Calculated properties

monoclinic HfO2 in P21/c, No. 14, C–vacancy defect pair (C_{O}–V_{O}) by HSE (remark: C_O–v_O(+6) may not be converged) => E_b for C_{O}^{4+} + V_{O}^{2+} ⇌ (C_{O}-V_{O})^{6+} (energy cost of separating the pair) -0.62 eV
SrNb4O11 in P6322, Sr vacancy by r2SCAN with HSE06 band edges (remark: further charges may be stable) => transition level ε(2+/2-) measured from the VBM 1.27 eV, transition level ε(2+/2-) measured down from the CBM 2.93 eV